Computed values

Task: estimate the GW (G0W0 from r²SCAN) result for monoclinic CaGe3S4 (Pm) (biaxial ε∥ = +1.2%, (010) plane).
Answer: calculated smallest valence-to-conduction band gap at the same k-point 1.143 eV

Q: What does PET-OMat-S (machine-learned potential) give for trigonal Pb7Ge4Si (P3m1)?
A: The atomic volume is 34 Å³ per atom.

Q: What does rigid-ion Morse (force field) give for orthorhombic ordered Mg0.5Zn0.5O (Pmmn) ((100) plane strained biaxially by +3%, remaining dimensions unchanged)?
A: The energy relative to the unstrained structure is 20.42 meV/atom and the average in-plane stress (tensile positive) is 10.88 GPa.

Task: estimate the rVV10 result for hexagonal TaAlB4 (P6/mmm) (remark: doubtful: it includes the strain energy of another functional's geometry).
Answer: ΔHf -0.3 eV atom⁻¹

Q: What does BEEF-vdW give for cubic CaHfIrAl (F-43m)?
A: The average electron effective mass is 0.90 m_0.

Task: estimate the DFT-r2SCAN result for tetragonal Zr3Ti2Zn (P4/mmm).
Answer: ΔHf 0.0 eV atom⁻¹

Q: What does PBE0 give for HfPtSi (F-43m)?
A: The calculated smallest valence-to-conduction band gap at the same k-point is 3.527 eV.

Task: estimate the PET-MAD-S 1.6+D3(BJ) (machine-learned potential) result for rhombohedral ordered Sb2S1.5Se0.5Te (R3m) (under +1.8% shear between [11-20] and [1-100]).
Answer: energy relative to the unstrained structure 0.775 meV/atom and shearing stress (τ) 0.496 GPa

Q: What does DFT-HSE06 give for BaTiN2 (P4/nmm) (on the lattice of BaHfN2)?
A: The calculated smallest valence-to-conduction band gap at the same k-point is 2.060 eV.

Task: estimate the PET-MAD-S 1.6 (machine-learned potential) result for tetragonal TaMo3 (P4/nmm).
Answer: atomic volume 16 Å³ per atom

Task: estimate the DFT-PBEsol result for cubic Pt7Pd (Fm-3m).
Answer: ΔHf 0.0 eV atom⁻¹

Q: What does DFT-HSE06 give for orthorhombic ordered Ga0.75Al0.25P0.25As0.75 (Pmm2) (+1.5% uniaxial strain parallel to [010])?
A: The calculated smallest valence-to-conduction band gap at the same k-point is 1.761 eV.

Task: estimate the DFT-PBEsol result for trigonal LaScCu2O4 (P-3m1) (using the YScCu2O4 cell parameters) (remark: without LO-TO splitting).
Answer: highest phonon wavenumber at q = 0 (without LO–TO splitting) 790 cm^-1

Q: What does PBEsol+D3 give for tetragonal sodium hydrogen sulfide (I4/m) (biaxial ε∥ = -1.2%, (001) plane)?
A: The energy relative to the unstrained structure is 1.251 meV/atom and the average in-plane stress (tensile positive) is -0.815 GPa.

Q: What does DFT-r2SCAN give for orthorhombic NbTiVSi6 (Fmm2)?
A: The N(E) within ~0.2 eV of EF is 0.434 states/eV per atom.

Q: What does DFT-PBEsol give for SbInS3 (R3c)?
A: The ΔHf is -0.4 eV atom⁻¹.